PBEsol+SOC predicts that MnCu$_3$Al$_2$ intermetallic (P4/mmm, #123) (remark: not the ground state) has a D(E) averaged from about 0.2 eV below to about 0.2 eV above E$_F$ of 0.392 states/eV per atom, a highest spin moment of any atom of 3.460 Bohr magnetons and a maximum absolute site-resolved orbital moment m$_{orb}$ of 0.005 Bohr magnetons.